Calculated properties

## TaNi5 (Cmmm), -2.25% biaxial strain in the (001) plane, other dimensions held
DFT (r2SCAN) results
near-Fermi-level density of states (DOS, window half-width ≈ 0.2 eV): 0.747 states/eV per atom
elastic strain energy: 19.95 meV atom⁻¹
average in-plane stress (tensile positive): -13.10 GPa